Computed values

Formula & Space group & System & Theory & Remark & Result \\
\hline
tungsten boride W$_{2}$B$_{3}$ & Imm2, No. 44 & - & rev-vdW-DF2 & doubtful: it includes the strain energy of another functional's geometry & ΔE$_{f}$ -0.3 eV atom⁻¹ \\
LaAu2 & Imma & (110) surface, 9.8 Å film & r²SCAN & - & average nearest-neighbor distance 2.873 Å; slab thickness between the outermost nuclei 9.264 Å; minimum nearest-neighbour distance 2.754 Å \\
anhydrous calcium sulfate & I4$_{1}$/a, No. 88 & substitutional Ag on the Ca site, 1 of 8 replaced & PET-OMat-S+D3(BJ) (machine-learned potential) & - & substitution energy 8.0 eV \\
strontium hafnium nitride SrHf$_{2}$N$_{3}$ & C2/m, No. 12 & - & GGA-PBEsol & - & density of electronic states g(E) within roughly 0.4 eV on either side of the Fermi level 0.251 states/eV per atom \\
cobalt nickel silver antimonide Co$_{3}$NiAg$_{2}$Sb$_{8}$ & Cm, No. 8 & - & HSE & - & ΔE$_{f}$ 0.1 eV atom⁻¹ \\
Ca3Pd2 & P4/mbm & (101) surface, 14.5 Å film & GGA-PBEsol & - & density of electronic states g(E) within roughly 0.2 eV on either side of the Fermi level 0.529 states/eV per atom \\
Y2Pt3AuAl4 & P-4m2 & neutral Al vacancy (site 1 of 3), 30-atom cell, from the pure elements & r²SCAN & - & E$_{form}$ 2.6 eV \\
titanium gallium carbide Ti$_{2}$GaC & R3m, No. 160 & substitutional Al on the Ga site, dopant: Al, 25% & r²SCAN & - & cell parameter a 3.057 Å; c lattice constant 20.31 Å; ⟨d⟩ from the doped site to its 13 NNs 2.991 Å; per-atom volume change ΔV/V$_{0}$ 0.418 % \\